| crystal | space group | functional | result |
|---|---|---|---|
| Zr2LiN3 | No. 63 | HSE06 | calculated least direct gap 1.36 eV |
| AlLi3 | No. 221 | r2SCAN | net moment 0.09 μB/atom |
| RaNaF3 | No. 140 | r2SCAN+rVV10 | net moment 0.00 μB/atom |
| MnSiP | No. 64 | r2SCAN | volume 12.2 Å³/atom |